Simulation summary

Task: estimate the r²SCAN result for Al5Co2 (space group P6_3/mmc, no. 194) (+1.6% biaxial strain parallel to (11-20), zero out-of-plane strain).
Answer: mean NN distance 2.383 Å, min. Al–1NN distance 2.344 Å and distance from Al to its farthest first-shell neighbor 3.122 Å

Q: What does r²SCAN give for Sc6Ru4CuAu (space group I4/mmm) (+1.5% shear strain between [100] and [001])?
A: The mean NN distance is 2.744 Å, the min. Cu–1NN distance is 2.864 Å and the distance from Cu to its farthest first-shell neighbor is 3.253 Å.

Task: estimate the r²SCAN result for BeCd2Te3 (space group Cmc21) (on the lattice of BeHg2Te3).
Answer: mean NN distance 2.583 Å and average distance from the Cd site to its 4 nearest neighbors 2.839 Å

Q: What does r²SCAN give for SiSn (space group P4122) (+5.4% shear strain between [100] and [001])?
A: The mean NN distance is 2.513 Å, the min. Sn–1NN distance is 2.588 Å and the distance from Sn to its farthest first-shell neighbor is 2.768 Å.

Task: estimate the PBEsol result for EuGeLi2S4 (space group I-42m, no. 121) (+1.5% biaxial strain parallel to (100), zero out-of-plane strain).
Answer: mean NN distance 2.384 Å, min. S–1NN distance 2.231 Å and distance from S to its farthest first-shell neighbor 2.452 Å

Q: What does r²SCAN give for Ge3W5 (space group I4/mcm, no. 140) (+4.5% shear deformation between [100] and [001])?
A: The mean NN distance is 2.562 Å, the min. Ge–1NN distance is 2.510 Å and the distance from Ge to its farthest first-shell neighbor is 2.881 Å.

Task: estimate the PBEsol result for AuHg4 (space group I4/mmm, no. 139) (constrained to the AuAg4 lattice).
Answer: mean NN distance 2.834 Å and average distance from the Hg site to its 12 nearest neighbors 2.879 Å

Q: What does r2SCAN+D3(BJ) give for HfSSe2TaTe (space group C2/m, no. 12) (+1.6% biaxial strain parallel to (010), zero out-of-plane strain)?
A: The mean NN distance is 2.604 Å, the min. Te–1NN distance is 2.806 Å and the distance from Te to its farthest first-shell neighbor is 2.844 Å.

Q: What does HSE06+D3 give for yttrium oxide bromide (YOBr) (space group P4/nmm, no. 129) (constrained to the SbOBr lattice)?
A: The mean NN distance is 2.516 Å and the average distance from the Y site to its 4 nearest neighbors is 2.204 Å.

Q: What does PBEsol give for Ag5Al4Co (space group P4/mmm, no. 123) (constrained to the Ir5CoAl4 lattice)?
A: The mean NN distance is 2.559 Å and the average distance from the Ag site to its 8 nearest neighbors is 2.581 Å.

Q: What does PBEsol give for Ba2NiO6Pt (space group R-3, no. 148) (constrained to the Sr2PtNiO6 lattice)?
A: The mean NN distance is 2.066 Å and the average distance from the Ba site to its 9 nearest neighbors is 2.683 Å.

Task: estimate the r²SCAN result for SrW2O6 (space group P-31m) (on the lattice of CaW2O6).
Answer: mean NN distance 2.012 Å and average distance from the Sr site to its 6 nearest neighbors 2.395 Å

Task: estimate the r2SCAN+rVV10 result for Nb3Se8Zr (space group R-3m, no. 166) (+2.4% biaxial strain parallel to (0001), zero out-of-plane strain).
Answer: mean NN distance 2.634 Å, min. Se–1NN distance 2.628 Å and distance from Se to its farthest first-shell neighbor 2.685 Å

Q: What does HSE06+D3 give for C2H6Cl2STe (space group P2_1, no. 4) (constrained to the C2H6Cl2SSe lattice)?
A: The mean NN distance is 1.503 Å and the average distance from the Te site to its 3 nearest neighbors is 2.544 Å.

Task: estimate the r²SCAN result for Cu3Ti-type Cu3Sn (+1.5% shear deformation between [010] and [100]).
Answer: mean NN distance 2.608 Å, min. Cu–1NN distance 2.581 Å and distance from Cu to its farthest first-shell neighbor 2.967 Å

Q: What does HSE06 give for Cd2HgMgS4 (space group I-42m, no. 121) (+1.6% [100] uniaxial strain, lateral dimensions fixed)?
A: The mean NN distance is 2.504 Å, the min. Mg–1NN distance is 2.465 Å and the distance from Mg to its farthest first-shell neighbor is 2.465 Å.

Q: What does PBEsol give for cubic GaMn3 (space group Fm-3m, no. 225) (+3% biaxial strain parallel to (111), zero out-of-plane strain)?
A: The mean NN distance is 2.468 Å, the min. Ga–1NN distance is 2.478 Å and the distance from Ga to its farthest first-shell neighbor is 2.535 Å.

Q: What does r2SCAN+D3(BJ) give for gamma-selenium(IV) oxide (space group Pmc2_1, no. 26) (+3.6% shear deformation between [001] and [100])?
A: The mean NN distance is 1.691 Å, the min. O–1NN distance is 1.632 Å and the distance from O to its farthest first-shell neighbor is 1.816 Å.

Task: estimate the HSE06 result for BiGeI6Tl (space group P312, no. 149) (constrained to the CsGeBiI6 lattice).
Answer: mean NN distance 3.141 Å and average distance from the Tl site to its 6 nearest neighbors 3.851 Å

Task: estimate the r²SCAN result for AlGaIn2Zr4 (space group Cmmm, no. 65) (+2% biaxial strain parallel to (001), zero out-of-plane strain).
Answer: mean NN distance 3.080 Å, min. Zr–1NN distance 3.077 Å and distance from Zr to its farthest first-shell neighbor 3.147 Å

Task: estimate the HSE06+D3 result for titanium trisulphide (TiS3) (space group P2_1/m, no. 11) (+1.8% shear deformation between [100] and [010]).
Answer: mean NN distance 2.226 Å, min. Ti–1NN distance 2.439 Å and distance from Ti to its farthest first-shell neighbor 2.632 Å

Q: What does r²SCAN give for MoCoGe (space group Pnma) (on the lattice of NbCoGe)?
A: The mean NN distance is 2.425 Å and the average distance from the Mo site to its 11 nearest neighbors is 2.796 Å.

Q: What does r²SCAN give for AlPd7 (space group I4/mmm, no. 139) (constrained to the Ag7Al lattice)?
A: The mean NN distance is 2.831 Å and the average distance from the Pd site to its 12 nearest neighbors is 2.893 Å.

Task: estimate the PBEsol result for ordered CuTe0.5S0.5 (space group Cmc2_1, no. 36) (constrained to the Ag2TeS lattice).
Answer: mean NN distance 2.352 Å and average distance from the Cu site to its first coordination shell 2.696 Å